DFT results

- K2CdBrCl3 in Cm, #8: DFT-PBEsol calculated band gap 3.37 eV
- CuSn4 in Ccce, +2% uniaxial strain along [010]: DFT-r2SCAN density of states within about 0.2 eV of the Fermi level 0.403 states/eV per atom, uniaxial stress, positive in tension -0.281 GPa
- CsMgAuTe2 in Cmme, #67: r2SCAN+SOC formation energy -0.91 eV per atom
- Ba5P4 in Cmce, #64, +3% (001) biaxial strain, out-of-plane dimension fixed: DFT-r2SCAN mean distance to the nearest neighbour 3.075 Å, shortest distance from Ba to its first shell of neighbours 3.290 Å, longest distance from Ba to its first shell of neighbours 4.104 Å
- HfTaF6 in Fm-3m, #225: DFT-r2SCAN (remark: doubtful: a missing or small moment may come from starting with too little spin, or none) density 5.579 g/cm³, mean distance to the nearest neighbour 2.052 Å, lattice constant a 8.260 Å, mean distance from the Ta site to its 6 nearest neighbours 2.082 Å
- Li4CuNBrCl in Imm2, #44, (010) in-plane biaxial strain of +1%: GW (G0W0@r2SCAN) calculated smallest direct gap 2.221 eV
- AlPd2 in I4/mmm, #139, lattice parameters set to AlAu2 values: DFT-r2SCAN mean distance to the nearest neighbour 2.733 Å, mean distance from the Pd site to its 14 nearest neighbours 2.973 Å
- high-pressure orthorhombic iron tetraphosphide: SevenNet-0 (machine-learned potential) formation energy -0.44 eV per atom
- Ba4TeO3 in Pm-3m, #221: TPSS mean electron effective mass 0.44 electron masses
- TiPdNiGa in F-43m, #216, lattice parameters set to TiPdNiAl values: DFT-HSE06 net magnetic moment 0.08 μB per atom
- TiTa2NbC2 in Pm: DFT (LDA) (remark: doubtful: it includes the strain energy of another functional's geometry) formation energy -0.61 eV per atom
- NaLuPo2 in R-3m, #166, +2.4% uniaxial strain parallel to [11-20]: DFT-r2SCAN energy relative to the unstrained cell 3.134 meV/atom, uniaxial stress, positive in tension 1.258 GPa